{"formula": "BeHg₂TeSe₂", "sg": "Cmc2₁, orthorhombic", "xc": "LDA", "remark": "doubtful: it includes the strain energy of another functional's geometry", "mixing energy relative to BeHg₂Te₃ and BeHg₂Se₃ in the Cmc21 structure [meV atom⁻¹]": 16.08}